Computed values

DFT-PBEsol predicts that ScGe$_3$O$_6$H$_3$ (space group R3m, No. 160) has a mean electron effective mass of 0.80 m_e.
PET-OMat-S (machine-learned potential) predicts that ScNdSb (space group I4/mmm, No. 139) has a formation energy of -0.86 eV/atom.
vdW-DF3-opt1 predicts that AlPtLaO$_6$ (space group P312, No. 149) has a density of states within about 0.2 eV of the Fermi level of 0.888 states/eV per atom.
DFT-PBEsol predicts that ordered Ga$_{0.625}$Al$_{0.375}$P (space group Amm2, No. 38) (-2% [001] uniaxial strain) has a volume of 20.1 Å³/atom.
DFT-PBEsol predicts that Al$_8$Ru$_2$Ni$_3$Rh$_3$ (space group P4mm, No. 99) has a transverse speed of sound in a polycrystal of 3.796 km/s and an elastic Debye temperature of 540.2 K.
MN12-SX gives C$_2$H$_2$Cl$_4$ (space group P2$_1$/c, No. 14) a theoretical band gap of 6.73 eV.
MACE-MPA-0 (machine-learned potential) gives Ag$_2$PdO (space group Cmcm, No. 63) a volume of 15.5 Å³/atom.
DFT-PBEsol predicts that CrCs$_2$ClBr$_5$ (space group I4mm, No. 107) (magnetic ordering: ferromagnetic) has a formation energy of -1.36 eV/atom.
PBEsol+DMFT predicts that CrCsTe$_2$ (space group R3m, No. 160) (under an applied pressure of 2 GPa) has a theoretical band gap of 0.78 eV.
DFT-PBEsol predicts that Zn$_3$CrSe$_4$ (space group P-43m, No. 215) (alternating spin-up and spin-down (111) planes) has a volume of 22.3 Å³/atom.
hybrid DFT (HSE06) gives Ni$_2$Fe$_7$ (space group P-3m1, No. 164) a theoretical band gap of 0.00 eV.
PET-OMat-S (machine-learned potential) predicts that BiInNaCs (space group R3m, No. 160) has a lowest optical phonon at the zone centre (negative if imaginary) of 36.30 cm⁻¹.
TM predicts that ZnAuRh$_2$Ba$_4$ (space group P-6m2, No. 187) (remark: doubtful: it includes the strain energy of another functional's geometry) has a formation energy of -0.23 eV/atom.
LAK gives Si$_3$Ge$_2$Sn (space group I-4m2, No. 119) a theoretical band gap of 0.67 eV.
EAM (force field) predicts that AgCo$_7$Ta$_4$ (space group R-3m, No. 166) (-3% [1-100] uniaxial strain) has a volume of 13.6 Å³/atom.
DFT-PBEsol gives ordered Hf$_{0.5}$Zr$_{0.5}$CuGa (space group P-6m2, No. 187) (+1% [0001] uniaxial strain) a volume of 15.9 Å³/atom.